Calculated properties

We ran r2SCAN+rVV10 on the TiN/AlN/TiN stack in short circuit ((0001)-oriented wurtzite film, Ti-terminated (111) electrodes) (8 cation planes thick, rock-salt TiN strained to fit the film, abrupt single-domain model, with 1/3 N removed for each outermost cation at its top interface, at the top electrode) (remark: this method missed its lab check; sensitive to spin; includes any change in the interface's bonding) and found that its ΔΦ_B for electrons (P away from electrode − P toward electrode) is -0.70 eV and its effective screening length of the electrodes is -0.022 Å.